First-principles data

formula	space group	system	theory	remark	top zone-centre optical mode [cm-1]
C4H10N2O4	P212121	at a pressure of 2 GPa	PET-MAD-S 1.6+D3(BJ) (machine-learned potential)	without LO-TO splitting	3577
C31H16Br2N9	P-1	at a pressure of 1.5 GPa	PET-OMAD-S+D3(BJ) (machine-learned potential)	doubtful: the cell isn't fully relaxed; without LO-TO splitting	3151
Si2HCl5	P21/c	-	PET-OMAD-S+D3(BJ) (machine-learned potential)	without LO-TO splitting	2191
Ti2PtPdGa2	P-6m2	-	SevenNet-l3i5 (machine-learned potential)	without LO-TO splitting	223